Compound	Space group	Case	Functional	Remark	Result	expt.
Nb3B2	P4/mbm	(101) surface, 7.2 Å film	HSE06	-	calculated band gap 0.00 eV	bulk Nb3B2 (P4/mbm): band gap = 0 eV (metallic, no gap)
Ga3AlN3P	#160	point defect O_N, 1 of 12 replaced	HSE06	doubtful: it includes the strain energy of another functional's geometry	substitution energy -2.40 eV	-